Calculated properties

* 5-layer stack of MoS2 in AbA BcB CbC BaB AbA stacking, sites lettered from the bottom, anions in capitals: DFT-LDA (remark: not checked against measurements) valence-band maximum (VBM) vs. vacuum above the slab -5.481 eV, E_C − E_vac,top -4.689 eV
* an SnS-type monolayer of GeS, at +1% biaxial strain, relaxed from a polar start: DFT-LDA (remark: not checked against measurements) valence-band maximum (VBM) vs. vacuum above the slab -4.840 eV, E_C − E_vac,top -3.514 eV
* stack of α-In2Se3 (fourfold side down), α-In2Se3 (fourfold side down) and α-In2Se3 (fourfold side up) (bottom to top) in AbBcA BcCaB CbAaC stacking, sites lettered from the bottom, anions in capitals: rev-vdW-DF2 with spin-orbit coupling (remark: not checked against measurements; rough, as the gap is nearly or fully closed) valence band maximum at 0.35 of the way from Γ to M relative to the upper vacuum level -5.170 eV, fraction of the VBM state localized on layer 1 from the bottom 0.00 %, fraction of the VBM state localized on layer 2 from the bottom 72 %, fraction of the VBM state localized on layer 3 from the bottom 28 %, E_C − E_vac,top at 0.04 of the Γ→K path -5.184 eV, layer 1 character of the conduction-band minimum (bottom layer = 1) 6 %
* a 4-layer stack of MoSe2 in AbA BcB CaC AbA stacking, sites lettered from the bottom, anions in capitals: optB86b-vdW (remark: not checked against measurements) valence-band maximum (VBM) vs. vacuum above the slab -5.268 eV, E_C − E_vac,top -4.317 eV
* a 5-layer stack of BN in Ab Ca Bc Cb Ba stacking, sites lettered from the bottom, anions in capitals: rev-vdW-DF2 (remark: not checked against measurements) valence-band maximum (VBM) vs. vacuum above the slab -5.924 eV, E_C − E_vac,top -1.733 eV
* 4-layer stack of InSe in AbbA BccB CbbC AccA stacking, sites lettered from the bottom, anions in capitals: optB86b-vdW (remark: not checked against measurements) valence-band maximum (VBM) vs. vacuum above the slab -5.614 eV, E_C − E_vac,top -4.931 eV
* single-layer Ga2Se3 with an α-In2Se3-type structure, at +2% biaxial strain, relaxed from a polar start, fourfold metal below and sixfold above: HSE06 on r²SCAN+rVV10 geometries (remark: not checked against measurements; another form is lower than the polar one) valence band maximum at 0.33 of the way from Γ to M relative to the upper vacuum level -6.768 eV, vacuum-aligned CBM at the Gamma point (top-side vacuum reference) -5.073 eV
* antiparallel bilayer HfSe2 with AbC AcB stacking, under a vertical pressure of 1 GPa, sites lettered from the bottom, anions in capitals: HSE06 on r²SCAN+rVV10 geometries (remark: not checked against measurements) valence band edge E_v at the zone centre relative to the vacuum above the top surface -6.029 eV, fraction of the VBM state localized on layer 1 from the bottom 72 %, fraction of the VBM state localized on layer 2 from the bottom 28 %, conduction band minimum at M relative to the top vacuum level -4.814 eV, layer 1 character of the conduction-band minimum (bottom layer = 1) 14 %, layer 2 character of the conduction-band minimum (bottom layer = 1) 86 %
* 3-layer WS2 with AbA BcB AbA stacking, sites lettered from the bottom, anions in capitals: rev-vdW-DF2 with spin-orbit coupling (remark: not checked against measurements) valence band edge E_v at the zone centre relative to the vacuum above the top surface -5.383 eV, fraction of the VBM state localized on layer 1 from the bottom 20 %, fraction of the VBM state localized on layer 2 from the bottom 61 %, fraction of the VBM state localized on layer 3 from the bottom 20 %, E_C − E_vac,top at 0.53 of the Γ→K path -4.303 eV, layer 1 character of the conduction-band minimum (bottom layer = 1) 31 %
* parallel bilayer of SnS2 on H-MoTe2 in AbA CaB stacking, sites lettered from the bottom, anions in capitals, strained to a common lattice: HSE06 on r²SCAN+rVV10 geometries (remark: not checked against measurements) valence band maximum at the K point with respect to the top-surface vacuum level -5.236 eV, fraction of the VBM state localized on layer 1 from the bottom 100 %, fraction of the VBM state localized on layer 2 from the bottom 0.00 %, conduction band minimum at M relative to the top vacuum level -4.878 eV, layer 1 character of the conduction-band minimum (bottom layer = 1) 1 %, layer 2 character of the conduction-band minimum (bottom layer = 1) 99 %
* a parallel bilayer of Bi2Se3 on InSe in AbbA CaBcA stacking, sites lettered from the bottom, anions in capitals, strained to a common lattice: r²SCAN+rVV10 (remark: not checked against measurements) E_VBM − E_vac (top-side vacuum, k at 0.12 of Γ→K) -5.831 eV, fraction of the VBM state localized on layer 1 from the bottom 56 %, fraction of the VBM state localized on layer 2 from the bottom 44 %, vacuum-aligned CBM at the Gamma point (top-side vacuum reference) -4.795 eV, layer 1 character of the conduction-band minimum (bottom layer = 1) 9 %, layer 2 character of the conduction-band minimum (bottom layer = 1) 91 %
* bilayer of WSSe (S-W-Se from the bottom) in AbA BaB stacking, sites lettered from the bottom, anions in capitals: HSE06 on r²SCAN+rVV10 geometries (remark: not checked against measurements) valence band edge E_v at the zone centre relative to the vacuum above the top surface -4.683 eV, fraction of the VBM state localized on layer 1 from the bottom 83 %, fraction of the VBM state localized on layer 2 from the bottom 17 %, CBM at K vs. vacuum (top surface) -3.260 eV, layer 1 character of the conduction-band minimum (bottom layer = 1) 0.00 %, layer 2 character of the conduction-band minimum (bottom layer = 1) 100 %
* a bilayer of α-In2Se3-type In2S3 (fourfold side down) in AbBcA CaAbC stacking, sites lettered from the bottom, anions in capitals: DFT-LDA (remark: not checked against measurements; rough, as the gap is nearly or fully closed; a layer's own planes slip at some shifts, so it may keep its form only by symmetry) valence-band maximum (VBM) vs. vacuum above the slab -7.172 eV, E_C − E_vac,top -7.212 eV
* single-layer ZrSe2 stacked on single-layer GaSe in the parallel AbbA BcA arrangement, sites lettered from the bottom, anions in capitals, strained to a common lattice: DFT-LDA (remark: not checked against measurements) valence-band maximum (VBM) vs. vacuum above the slab -5.689 eV, E_C − E_vac,top -5.458 eV
* vdW bilayer with a WSe2 lower layer and a MoSSe upper layer (inner Se, central Mo, outer S) stacked AbA CaC, sites lettered from the bottom, anions in capitals, strained to a common lattice: HSE06 on r²SCAN+rVV10 geometries (remark: not checked against measurements) valence band maximum at the K point with respect to the top-surface vacuum level -6.199 eV, fraction of the VBM state localized on layer 1 from the bottom 99 %, fraction of the VBM state localized on layer 2 from the bottom 1 %, CBM at K vs. vacuum (top surface) -4.585 eV, layer 1 character of the conduction-band minimum (bottom layer = 1) 0.00 %, layer 2 character of the conduction-band minimum (bottom layer = 1) 100 %
* 4-layer stack of GaSe in AbbA BccB AbbA BccB stacking, sites lettered from the bottom, anions in capitals: r²SCAN+rVV10 (remark: not checked against measurements) E_VBM − E_vac (top-side vacuum, k at 0.07 of Γ→K) -5.501 eV, fraction of the VBM state localized on layer 1 from the bottom 14 %, fraction of the VBM state localized on layer 2 from the bottom 36 %, fraction of the VBM state localized on layer 3 from the bottom 36 %, fraction of the VBM state localized on layer 4 from the bottom 14 %, vacuum-aligned CBM at the Gamma point (top-side vacuum reference) -3.789 eV
* 5-layer stack of H-MoTe2 in AbA BcB AbA BcB AbA stacking, sites lettered from the bottom, anions in capitals: r²SCAN+rVV10 (remark: not checked against measurements) valence band edge E_v at the zone centre relative to the vacuum above the top surface -4.960 eV, fraction of the VBM state localized on layer 1 from the bottom 6 %, fraction of the VBM state localized on layer 2 from the bottom 27 %, fraction of the VBM state localized on layer 3 from the bottom 35 %, fraction of the VBM state localized on layer 4 from the bottom 27 %, fraction of the VBM state localized on layer 5 from the bottom 6 %
* bilayer of MoSSe (S-Mo-Se from the bottom) in AbA CbC stacking, sites lettered from the bottom, anions in capitals: r²SCAN+rVV10 (remark: not checked against measurements) valence band edge E_v at the zone centre relative to the vacuum above the top surface -4.734 eV, fraction of the VBM state localized on layer 1 from the bottom 83 %, fraction of the VBM state localized on layer 2 from the bottom 17 %, CBM at K vs. vacuum (top surface) -3.835 eV, layer 1 character of the conduction-band minimum (bottom layer = 1) 0.00 %, layer 2 character of the conduction-band minimum (bottom layer = 1) 100 %
* single HfS2 sheet on a polar monolayer Ga2S3 substrate of the α-In2Se3 structure type, 1×1 on 1×1 cells, the polar layer strained to fit, the polar layer's dipole away from HfS2, which lies on its sixfold side: HSE06 on r²SCAN+rVV10 geometries (remark: not checked against measurements) valence band edge E_v at the zone centre relative to the vacuum above the top surface -7.027 eV, fraction of the VBM state localized on layer 1 from the bottom 0.00 %, fraction of the VBM state localized on layer 2 from the bottom 100 %, conduction band minimum at M relative to the top vacuum level -4.981 eV, layer 1 character of the conduction-band minimum (bottom layer = 1) 10 %, layer 2 character of the conduction-band minimum (bottom layer = 1) 90 %
* 4 ML WSe2 with layer sequence (AbA)(BcB)(CaC)(BcB), sites lettered from the bottom, anions in capitals: optB86b-vdW (remark: not checked against measurements) valence-band maximum (VBM) vs. vacuum above the slab -5.046 eV, E_C − E_vac,top -3.926 eV
* monolayer PtS2 on monolayer HfS2 in antiparallel AbC AcB stacking, sites lettered from the bottom, anions in capitals, strained to a common lattice: DFT-LDA (remark: not checked against measurements) valence-band maximum (VBM) vs. vacuum above the slab -6.298 eV, E_C − E_vac,top -5.539 eV
* bilayer of GaSe-type In2SSe (Se-In-In-S from the bottom) on InSe in AbbA CaaC stacking, sites lettered from the bottom, anions in capitals, strained to a common lattice: optB86b-vdW (remark: not checked against measurements) valence-band maximum (VBM) vs. vacuum above the slab -6.090 eV, E_C − E_vac,top -5.011 eV
* monolayer AlS in the GaSe structure on polar monolayer α-In2Se3, 2×2 on √3×√3 cells, rotated by 30°, the polar layer strained to fit, the polar layer's dipole away from GaSe-type AlS, which lies on its sixfold side: HSE06 on r²SCAN+rVV10 geometries (remark: not checked against measurements) valence band maximum relative to the vacuum above (at 0.62 of the way from M to K in the supercell's folded zone) -6.637 eV, fraction of the VBM state localized on layer 1 from the bottom 13 %, fraction of the VBM state localized on layer 2 from the bottom 87 %, conduction-band minimum (CBM) at Γ in the folded zone, measured from the upper vacuum level -5.469 eV, layer 1 character of the conduction-band minimum (bottom layer = 1) 98 %, layer 2 character of the conduction-band minimum (bottom layer = 1) 2 %
* antiparallel bilayer PtSe2 with AbC AcB stacking, under a vertical pressure of 8 GPa, sites lettered from the bottom, anions in capitals: optB86b-vdW (remark: not checked against measurements) valence-band maximum (VBM) vs. vacuum above the slab -4.897 eV, E_C − E_vac,top -4.614 eV
* antiparallel bilayer of GaS on H-MoTe2 in AbA BaaB stacking, sites lettered from the bottom, anions in capitals, strained to a common lattice: rev-vdW-DF2 (remark: not checked against measurements) valence-band maximum (VBM) vs. vacuum above the slab -5.146 eV, E_C − E_vac,top -4.078 eV
* single-layer Ga2S3 with an α-In2Se3-type structure, at -4% biaxial strain, relaxed from a polar start, fourfold metal below and sixfold above: r²SCAN+rVV10 (remark: not checked against measurements) valence band maximum at 0.22 of the way from Γ to M relative to the upper vacuum level -6.822 eV, conduction band minimum at M relative to the top vacuum level -4.856 eV
* an antiparallel bilayer of PtSe2 on GaSe in AbbA CbA stacking, sites lettered from the bottom, anions in capitals, strained to a common lattice: r²SCAN+rVV10 (remark: not checked against measurements) E_VBM − E_vac (top-side vacuum, k at 0.21 of Γ→K) -5.741 eV, fraction of the VBM state localized on layer 1 from the bottom 42 %, fraction of the VBM state localized on layer 2 from the bottom 58 %, E_CBM − E_vac(top) at 0.48 of the way from Γ to M -4.402 eV, layer 1 character of the conduction-band minimum (bottom layer = 1) 5 %, layer 2 character of the conduction-band minimum (bottom layer = 1) 95 %
* monolayer NbOI2 in the NbOI2-type structure, at -2% biaxial strain, relaxed from a polar start: DFT-LDA (remark: not checked against measurements; it has no polar well) valence-band maximum (VBM) vs. vacuum above the slab -5.266 eV, E_C − E_vac,top -4.725 eV
* an antiparallel bilayer of SnSe2 on ZrSe2 in AbC AcB stacking, sites lettered from the bottom, anions in capitals, strained to a common lattice: r²SCAN+rVV10 (remark: not checked against measurements) valence band edge E_v at the zone centre relative to the vacuum above the top surface -5.982 eV, fraction of the VBM state localized on layer 1 from the bottom 99 %, fraction of the VBM state localized on layer 2 from the bottom 1 %, conduction band minimum at M relative to the top vacuum level -5.234 eV, layer 1 character of the conduction-band minimum (bottom layer = 1) 2 %, layer 2 character of the conduction-band minimum (bottom layer = 1) 98 %